| Compound | Space group | Functional | Elastic shear modulus [GPa] | E [GPa] |
|---|---|---|---|---|
| ReNi | P-6m2 | DFT (PBE) | 115 | 305 |
| HfFeB3 | Cmcm | r2SCAN meta-GGA | 201 | 461 |